Simulation summary

r2SCAN meta-GGA gives YPd₄CuGa₂ in R-3m a CIE L* of 78, an a* coordinate in CIELAB color space of 5, a b* of 5 and a C*ab of 7.

r2SCAN meta-GGA predicts that Mo₁₂P₇ in P-6 has a CIE L* of 81, an a* coordinate in CIELAB color space of 0.00, a b* of 2 and a C*ab of 2.

r2SCAN meta-GGA predicts that BaAgGa in C2/m has a CIE L* of 75, an a* coordinate in CIELAB color space of 2, a b* of 1 and a C*ab of 2.

r2SCAN meta-GGA gives CuAg₅ in Cm a CIE L* of 92, an a* coordinate in CIELAB color space of 3, a b* of 10 and a C*ab of 10.

r2SCAN meta-GGA gives V₃Cr₃Si₂ in R32 a CIE L* of 83, an a* coordinate in CIELAB color space of 2, a b* of 0.00 and a C*ab of 2.

r2SCAN meta-GGA gives Y₃Rh₂Ag in P4/mmm a CIE L* of 73, an a* coordinate in CIELAB color space of 7, a b* of 11 and a C*ab of 13.

r2SCAN meta-GGA gives LaCu₂AlGe in P4/nmm a CIE L* of 74, an a* coordinate in CIELAB color space of 1, a b* of 1 and a C*ab of 1.

r2SCAN meta-GGA gives Ti₂TaAl₃ in Cmmm a CIE L* of 76, an a* coordinate in CIELAB color space of 1, a b* of 1 and a C*ab of 1.

r2SCAN meta-GGA gives AgAu₇Ga₂Sn₂ in I4/mmm a CIE L* of 91, an a* coordinate in CIELAB color space of -2, a b* of 4 and a C*ab of 4.

r2SCAN meta-GGA gives RhIrGa₂ in Fm-3m a CIE L* of 74, an a* coordinate in CIELAB color space of 0.00, a b* of 0.00 and a C*ab of 0.00.

r2SCAN meta-GGA gives AuNbS₂ in P6₃/mmc a CIE L* of 68, an a* coordinate in CIELAB color space of 0.00, a b* of 6 and a C*ab of 6.

r2SCAN meta-GGA predicts that Ba₂SrGa₂Sn₂ in Immm has a CIE L* of 74, an a* coordinate in CIELAB color space of -5, a b* of -1 and a C*ab of 5.

r2SCAN meta-GGA gives MgRu₂Ga₂ in P4/mbm a CIE L* of 78, an a* coordinate in CIELAB color space of 3, a b* of 11 and a C*ab of 12.

r2SCAN meta-GGA gives Zr₄In₂CO in P-3m1 a CIE L* of 78, an a* coordinate in CIELAB color space of -3, a b* of 1 and a C*ab of 3.

r2SCAN meta-GGA gives ScPd5Ga2 in I4/mmm a CIE L* of 77, an a* coordinate in CIELAB color space of 1, a b* of -6 and a C*ab of 6.

r2SCAN meta-GGA gives Pd6CuSb in P4/mmm a CIE L* of 83, an a* coordinate in CIELAB color space of 1, a b* of 2 and a C*ab of 3.